Calculated properties

Calculations on ordered Hf0.25Ti0.75Os (Im-3m) with DFT-r2SCAN yield a net magnetization of 0.00 μ_B/atom.